Calculated properties

gallium telluride, 2D sheet, under an in-plane biaxial strain of +2.4% / PBEsol / electron affinity: 3.93 eV
molybdenum disulfide, 2D sheet / PBEsol / electron affinity: 4.12 eV
Sn3PbO4, sheet, +1.6% uniaxial strain in its plane, at right angles to a shortest lattice vector / optB86b-vdW (remark: doubtful) / electron affinity: 2.97 eV
Ba5SnO6, sheet / HSE06@PBE (remark: doubtful) / electron affinity: 0.91 eV
InS3Sc, 2D sheet, lattice fixed to that of BiScS3 / LDA / electron affinity: 6.00 eV
indium monotelluride, 2D sheet, lattice fixed to that of InSe / r2SCAN / electron affinity: 3.58 eV
Hf3S4Se2, 2D sheet, uniaxially strained in-plane by +0.5%, normal to a shortest lattice vector / PBE / electron affinity: 5.01 eV
tungsten disulfide, 2D sheet, under an in-plane biaxial strain of +2% / HSE06@PBE / electron affinity: 3.93 eV
palladium selenite, 2D sheet, under an in-plane biaxial strain of +3% / HSE06 / electron affinity: 3.61 eV
magnesium oxide, 2D sheet / PBE / electron affinity: 2.00 eV
HfSSe, sheet / LDA (remark: doubtful) / electron affinity: 5.24 eV
SSeW, 2D sheet, uniaxial strain of +1% parallel to the shortest primitive vector / vdW-DF-C09 / electron affinity: 3.75 eV